DFT results

According to DFT (r2SCAN), Lu₃HfN₄ (Pm-3m, no. 221) has a volumetric mass density of 12.42 g cm⁻³, a ΔE vs. competing phases of 26 meV per atom, a cohesive energy (E_coh) of 6.85 eV per atom and an electronic DOS g(EF) of 0.12 per eV per atom.
At the DFT (r2SCAN) level, TlAg₃S₂ (P-3m1, no. 164) shows a volumetric mass density of 6.38 g cm⁻³, a ΔE vs. competing phases of 55 meV per atom and a cohesive energy (E_coh) of 2.94 eV per atom.
According to r2SCAN+rVV10, Ca₂Pd₃O₈ (C2/m, no. 12) (without spin polarization) has a volumetric mass density of 5.34 g cm⁻³ and a cohesive energy (E_coh) of 4.58 eV per atom.
According to r2SCAN+rVV10, Rb₂AgTaSe₄ (Fddd, no. 70) has a volumetric mass density of 5.08 g cm⁻³, a ΔE vs. competing phases of -12 meV per atom and a cohesive energy (E_coh) of 4.08 eV per atom.
At the DFT (r2SCAN) level, CoRu3 (P-6m2) shows a volumetric mass density of 11.62 g cm⁻³, a ΔE vs. competing phases of 108 meV per atom, a cohesive energy (E_coh) of 5.80 eV per atom and an electronic DOS g(EF) of 0.81 per eV per atom.
At the DFT (r2SCAN) level, Sr2Pb3Si3O11 (P-6) shows a volumetric mass density of 5.76 g cm⁻³, a ΔE vs. competing phases of -6 meV per atom and a cohesive energy (E_coh) of 5.64 eV per atom.
In the lab, Ta (Im-3m) shows a density of 16600 kg/m³ (at STP) and a cohesive energy of 8.1 eV per atom (0 K). According to DFT (r2SCAN), tantalum metal (Ta) (P6/mmm, no. 191) has a volumetric mass density of 16.11 g cm⁻³, a cohesive energy (E_coh) of 7.84 eV per atom and an electronic DOS g(EF) of 0.858 per eV per atom.
At the DFT (r2SCAN) level, Ni2V8O15 (C2/c) shows a volumetric mass density of 5.19 g cm⁻³, a ΔE vs. competing phases of 24 meV per atom, a cohesive energy (E_coh) of 6.00 eV per atom and an electronic DOS g(EF) of 0.35 per eV per atom.
According to r2SCAN+U, ZnPt₃O₇ (Pmn2₁, no. 31) has a volumetric mass density of 10.15 g cm⁻³ and a ΔE vs. competing phases of 41 meV per atom.
According to r2SCAN+U, Ca₄CrV₃O₁₂ (P-1, no. 2) has a volumetric mass density of 4.33 g cm⁻³ and a ΔE vs. competing phases of 21 meV per atom.
According to DFT (r2SCAN), ScTiNbB₆ (P6₃/mmc, no. 194) has a volumetric mass density of 5.05 g cm⁻³, a ΔE vs. competing phases of 10 meV per atom, a cohesive energy (E_coh) of 6.80 eV per atom and an electronic DOS g(EF) of 0.12 per eV per atom.
At the r2SCAN+rVV10 level, K₂Cd₆Te₇ (P4₂nm, no. 102) shows a volumetric mass density of 5.07 g cm⁻³, a ΔE vs. competing phases of 67 meV per atom and a cohesive energy (E_coh) of 2.45 eV per atom.
Experimentally, SnTaS2 (P63/mmc) has a density of 7.31 g/cm³ (density from cell, neutron powder diffraction). At the DFT (r2SCAN) level, SnTaS₂ (P-6m2, no. 187) shows a volumetric mass density of 7.19 g cm⁻³, a ΔE vs. competing phases of 4 meV per atom, a cohesive energy (E_coh) of 5.22 eV per atom and an electronic DOS g(EF) of 0.26 per eV per atom.
According to r2SCAN+rVV10, Ti₂Ta (P6/mmm, no. 191) has a volumetric mass density of 8.75 g cm⁻³, a cohesive energy (E_coh) of 6.00 eV per atom and an electronic DOS g(EF) of 0.775 per eV per atom.
According to DFT (r2SCAN), BeIn2S4 (Pnma) has a volumetric mass density of 4.25 g cm⁻³, a ΔE vs. competing phases of 22 meV per atom and a cohesive energy (E_coh) of 3.79 eV per atom.
According to r2SCAN+D4, Nb₂CSe₂ (P-3m1, no. 164) has a volumetric mass density of 6.75 g cm⁻³, a ΔE vs. competing phases of 9 meV per atom and an electronic DOS g(EF) of 0.20 per eV per atom.